Formula  Symmetry  System  Theory  Remark  Result
TaNbS₂F₄  P4/mmm, tetragonal  (2,2) superlattice  PET-MAD-S 1.6 (machine-learned potential)  -  heat of formation -2.2 eV/atom
Bi₂SSe₂  -  two-dimensional (2D) nanosheet, parallel-stacked bilayer, Se on top of Se  PBE+D3(BJ)  -  electron affinity 5.0 eV
molybdenum disulfide  -  two-dimensional (2D) nanosheet, bilayer, one layer rotated by 180°, S directly above Mo  HSE03  -  ionization potential 5.7 eV
tantalum diarsenide  I4/mmm, tetragonal  -  PBE  -  cell volume per atom 17 Å3/atom
Na6BiP  P-6m2  3 + 3 superlattice  PBEsol  -  cell volume per atom 27 Å3/atom
LaSiGe  P2/c  2 + 2 superlattice  PBE  -  calculated bandgap energy 0.0 eV
NbSSe  -  sheet, two layers, turned 180°, Se over S  PBE+D3(BJ)  -  unit-cell parameter a 3.365 Å; average nearest-neighbour interatomic distance 2.508 Å; thickness between the outermost atoms 9.818 Å; vertical separation of the two layer centers 6.571 Å
AlInB₂Sb₄  P4̄m2, tetragonal  (2,2) superlattice  r2SCAN  -  mean density of states in a window of roughly ±0.4 eV centred on EF 0.080 states/eV per atom
WSeTe  -  two-dimensional (2D) nanosheet, two monolayers in the same orientation, tellurium above tungsten  PBE+D3(BJ)  doubtful  electron affinity 4.5 eV
ScSbSeTe2  -  sheet, two layers, parallel, Se over Te  PBE+D3(BJ)  doubtful  electron affinity 5.2 eV
fluorite-type nickel disilicide  -  -  PBEsol  -  mean density of states in a window of roughly ±0.4 eV centred on EF 0.292 states/eV per atom
HfSeS  P3m1, trigonal  (1,1) superlattice  PBE+D3(BJ)  -  Hill shear modulus 27.90 GPa; polycrystalline Young's modulus (Hill) 67.60 GPa; polycrystalline Poisson's ratio ν (Hill average) 0.212
AlInGa₂N₂As₂  Pmm2, orthorhombic  (1,1) superlattice  SCAN  doubtful: it includes the strain energy of another functional's geometry  heat of formation -0.2 eV/atom
B2 MgLi  Pm3̄m, cubic  -  WC  -  mean density of states in a window of roughly ±0.4 eV centred on EF 0.408 states/eV per atom
SnGeSi₂O₈  Pm, monoclinic  (1,1) superlattice  PBE  -  electron band mass 0.33 m_e
FePdNiPt  P4/mmm, tetragonal  (1,1) superlattice  MACE-MPA-0 (machine-learned potential)  -  cell volume per atom 14 Å3/atom